DFT results

HSE06 predicts that Mn on Ga's site next to Sc on Ga's site in wurtzite GaN in P63mc (charge +1, spin 3/2, about Cs symmetry, nucleus: Ga with 4 N at 1.93 to 2.01 Å, 3.15 Å from the atom with the most spin, mean of 2 alike) has a quadrupole coupling eQVzz/h of ⁶⁹Ga of 21.5 MHz, a field-gradient asymmetry η of 0.03, a net spin on the atom (in its Voronoi cell) of 0.006 electrons, a net s spin on the atom (in its PAW sphere) of 0.003 electrons, a net p spin on the atom (in its PAW sphere) of 0.005 electrons and a net d spin on the atom (in its PAW sphere) of -0.001 electrons.
HSE06 predicts that Fe on Ga's site next to Zn on Ga's site in β-Ga2O3 in C2/m (charge +2, spin 3, on the Ga site with 4 O at a mean 1.84 Å and the Ga site with 6 O at a mean 2.00 Å, about C1 symmetry, nucleus: Ga with 4 O at 1.82 to 1.87 Å, 6.59 Å from the atom with the most spin) (remark: the ground state is unsure) has a quadrupole coupling eQVzz/h of ⁶⁹Ga of -24.2 MHz, a field-gradient asymmetry η of 0.32, a net spin on the atom (in its Voronoi cell) of -0.006 electrons, a net s spin on the atom (in its PAW sphere) of -0.004 electrons, a net p spin on the atom (in its PAW sphere) of -0.006 electrons and a net d spin on the atom (in its PAW sphere) of 0.003 electrons.
PBEsol on HSE06 geometries predicts that the F–Ga complex (F_i–Ga_Zr) in monoclinic O2Zr in P21/c (charge -1, spin 1/2, about C1 symmetry, nucleus: Ga with 4 O at 1.90 to 1.97 Å, part of the defect, 3.56 Å from the atom with the most spin) (remark: this charge is never the stable one) has a quadrupole coupling eQVzz/h of ⁶⁹Ga of 22.9 MHz and a net spin on the atom (in its Voronoi cell) of 0.000 electrons.
r²SCAN on HSE06 geometries predicts that the Ga–F complex (Ga_Hf–F_O) in HfO4Zr in Pc (polar orthorhombic phase, Hf and Zr in alternate (001) planes, charge -1, spin 1/2, on the O site with 2 Hf and 1 Zr at a mean 2.11 Å, about C1 symmetry, nucleus: Ga with 3 O at 1.97 to 2.00 Å, part of the defect and with the most spin) (remark: this charge is never the stable one) has a quadrupole coupling eQVzz/h of ⁶⁹Ga of 17.9 MHz and a net spin on the atom (in its Voronoi cell) of 0.494 electrons.